Calculated properties

ωB97M-V//ωB97X-D3(BJ) predicts that the gas-phase dissociation AlH(SiMe3)⁻ → AlH⁻ + SiMe3 (remark: not checked against measurements) has a 0 K dissociation energy of 2.62 eV.
ωB97M-V//ωB97X-D3(BJ) predicts that the gas-phase dissociation La(iPrCp)2⁺ (rearranged) → La(iPrCp) + iPrCp⁺ (rearranged) (remark: not checked against measurements; a ground state's spin is unsure; spin-contaminated) has a 0 K dissociation energy of 7.29 eV.
ωB97M-V//ωB97X-D3(BJ) predicts that the gas-phase dissociation Zn(OH)(hfac)⁺ → Zn(hfac) + OH⁺ (hfac: hexafluoroacetylacetonato) (remark: not checked against measurements) has a 0 K dissociation energy of 7.24 eV.
ωB97M-V//ωB97X-D3(BJ) gives the gas-phase dissociation SnH(OMe)⁺ → SnH⁺ + OCH3 (remark: not checked against measurements) a 0 K dissociation energy of 1.90 eV.
ωB97M-V//ωB97X-D3(BJ) predicts that the gas-phase dissociation Ag(N2)⁺ → Ag⁺ + N2 (remark: not checked against measurements) has a 0 K dissociation energy of 0.56 eV.
ωB97M-V//ωB97X-D3(BJ) gives the gas-phase dissociation BiPh⁺ → Bi⁺ + Ph (remark: not checked against measurements; an atom's spin-orbit lowering may be too small) a 0 K dissociation energy of 2.28 eV.
ωB97M-V//ωB97X-D3(BJ) predicts that Si(OH)2⁺ formation from gaseous SiCl(OH)2⁺ by neutral loss of Cl (remark: not checked against measurements) has a 0 K dissociation energy of 4.68 eV.
ωB97M-V//ωB97X-D3(BJ) predicts that the gas-phase dissociation GeMe2F2⁻ → GeMe2F⁻ + F (remark: not checked against measurements; the ion is at best metastable; a dipole-bound anion wouldn't show in this basis) has a 0 K dissociation energy of 3.72 eV.
ωB97M-V//ωB97X-D3(BJ) predicts that the gas-phase dissociation Mn(MeCp)(CO)3⁺ → Mn(MeCp)(CO)2⁺ + CO (remark: not checked against measurements; far from the other functionals; the double hybrid and the other functionals disagree) has a 0 K dissociation energy of 1.03 eV.
ωB97M-V//ωB97X-D3(BJ) gives the gas-phase dissociation SiBr(NMe2)2⁻ → Si(NMe2)2 + Br⁻ (remark: not checked against measurements) a 0 K dissociation energy of 0.72 eV.
ωB97M-V//ωB97X-D3(BJ) predicts that the ScCl2(AsH3) + Cl⁺ dissociation channel of isolated ScCl3(AsH3)⁺ (remark: not checked against measurements) has a 0 K dissociation energy of 8.25 eV.
ωB97M-V//ωB97X-D3(BJ) predicts that the gas-phase dissociation AlH(OtBu)⁺ (rearranged) → Al(OtBu)⁺ + H (remark: not checked against measurements) has a 0 K dissociation energy of 3.43 eV.